DFT results

Crystal	Case	Functional	Remark	C_Q (e²qQ/h) of ¹¹⁵In [MHz]
amorphous InGaZnO4	In atom (bonded to 6 O at 2.09 to 2.51 Å), defect-free, quenched sample 8	HSE06 on r2SCAN geometries	such values missed their lab check, which had only other elements; a learned potential made the glass	-284